Computed values

adsorbate-free Pt(111), reaction CoCp(CO)2 → Co(C5H5)(CO)* + CO* (dissociative adsorption), 1.07 nm² cell / RPBE//r2SCAN+rVV10 (remark: not checked against measurements; a structure isn't fully relaxed; its electronic state is in doubt) / reaction energy relative to the separated reactants -1.09 eV
AuAl$_{2}$ (space group Fm-3m), Sc diffusing by the vacancy mechanism, on Al's site, paired with a vacancy of Al / r²SCAN (remark: not checked against measurements) / E$_{b}$(solute–vacancy), with E$_{b}$ > 0 for attraction 0.14 eV
Mo$_{2}$C (space group Pbcn), point defect N$_{\mathrm{i}}$, N takes a site of C and pushes that atom out, under 1 bar of N2, if no compound forms / PBEsol on rescaled r2SCAN geometries (remark: not checked against measurements; the lowest interstitial has a host atom off its site, which may take a high barrier to reach; in the undisturbed crystal it would dissolve less, bind to vacancies more strongly and perhaps move faster) / base-10 logarithm of the solid solubility of nitrogen at 100 °C in atoms per matrix atom -9.1 / base-10 logarithm of the solid solubility of nitrogen at 400 °C in atoms per matrix atom -7.1 / base-10 logarithm of the solid solubility of nitrogen at 800 °C in atoms per matrix atom -6.0
added Mo atom in a-Ge$_{2}$As$_{3}$Se$_{5}$, charge +4, mean over cells' lowest sites / r²SCAN (remark: a learned potential made the glass; charge or spin leaves the guest in some cells; the guest binds to a flaw of the glass in some cells) / Bader charge on the Mo atom 1.14 e / M$_{tot}$ 2 μ_B